DFT results

wolframite InTaO4, (001) biaxial strain, ε∥ = +1%, ε⊥ = 0 | PET-OMat-S (machine-learned potential) | ΔE vs. the undeformed cell: 2.822 meV atom⁻¹ | mean in-plane normal stress in the tension-positive convention: 3.527 GPa
Cs2TlVSe4 in I-42m, -1.5% uniaxial deformation along [110] | MACE-MPA-0+D3(BJ) (machine-learned potential) | ΔE vs. the undeformed cell: 0.156 meV atom⁻¹ | tension-positive uniaxial stress: -0.094 GPa